Hf6Fe5Ni (001) surface (space group Immm, No. 71), 19.8 Å slab / hybrid DFT (HSE06) / computed band gap 0.0 eV